Simulation summary

Within r2SCAN, Ta4NbCN4 in P3m1, no. 156 is found to have a unit cell dimension a of 2.960 Å and a c-axis length of 14.39 Å. Within r2SCAN+D3(BJ), Cu4ZnAl (010) in C2/m, no. 12 (7.0 Å film) is found to have a WF of 4.4 eV.